First-principles data

[DFT-r2SCAN] W5Ta4 intermetallic (C2/m): average distance from the Ta site to its 8 nearest neighbors = 2.809 Å